[transition-state theory on HSE06-D3(BJ)//r²SCAN+rVV10 with a ωB97M-V cluster correction] (101)-oriented alpha-cristobalite SiO2 with a silanol number of 4.9 OH/nm2 (all single silanols), reaction O-H* + NbF5 → O-NbF4* + HF (first ligand exchange), 1.63 nm² cell (remark: r2SCAN+rVV10 missed its lab check on barriers; the products lie above the transition state): common logarithm of the reaction rate in s⁻¹ per open site under 1 Torr of reactant gas at 400 °C = 4.1, base-10 logarithm of the forward reaction rate constant (s⁻¹) from the adsorbed complex at 100 °C = 3.0, base-10 logarithm of the forward reaction rate constant (s⁻¹) from the adsorbed complex at 200 °C = 4.8, base-10 logarithm of the forward reaction rate constant (s⁻¹) from the adsorbed complex at 300 °C = 6.1, base-10 logarithm of the forward reaction rate constant (s⁻¹) from the adsorbed complex at 400 °C = 6.9
[transition-state theory on HSE06-D3(BJ)//r²SCAN+rVV10] hydrogen-terminated silicon (110) with one Si-H bond per top-layer atom, etch step (*Si)(*SiH)SiF2 + HF(g) → (*Si)SiF3 + *SiH2 (HF breaking the Si-Si chain bond; once the site has reacted with 1 HF), 1.25 nm² cell (remark: r2SCAN+rVV10 missed its lab check on barriers): log10 of the elementary-step rate per free surface site in s⁻¹ from the gas at p = 1 Torr and T = 25 °C = -15.9, log10 of the elementary-step rate per free surface site in s⁻¹ from the gas at p = 1 Torr and T = 250 °C = -8.0, log10 of the elementary-step rate per free surface site in s⁻¹ from the gas at p = 1 Torr and T = 600 °C = -3.7, log10 k (k in s⁻¹, reaction from the adsorbed state, 25 °C) = -10.6, log10 k (k in s⁻¹, reaction from the adsorbed state, 250 °C) = -1.2
[transition-state theory on HSE06-D3(BJ)//r²SCAN+rVV10] Si0.5Ge0.5(100) fully covered by OH–Si–Ge–H dimers, with the adsorbates on alternating sides of the row, etch step (*Ge)(*GeH)(*Si)Si(OH) + HF(g) → (*Ge)(*GeH)(*Si)SiF + H2O(g) (HF replacing OH), at the Si that starts bonded to O at 1.66, Si at 2.36, Ge at 2.40 and Ge at 2.47 Å, whose 1.66 Å bond breaks, 1.22 nm² cell (remark: r2SCAN+rVV10 missed its lab check on barriers; one random arrangement of the alloy): log10 of the elementary-step rate per free surface site in s⁻¹ from the gas at p = 1 Torr and T = 25 °C = -7.5, log10 of the elementary-step rate per free surface site in s⁻¹ from the gas at p = 1 Torr and T = 250 °C = -3.3, log10 of the elementary-step rate per free surface site in s⁻¹ from the gas at p = 1 Torr and T = 600 °C = -1.1, log10 k (k in s⁻¹, reaction from the adsorbed state, 25 °C) = -7.4, log10 k (k in s⁻¹, reaction from the adsorbed state, 250 °C) = 1.0, log10 k (k in s⁻¹, reaction from the adsorbed state, 600 °C) = 5.5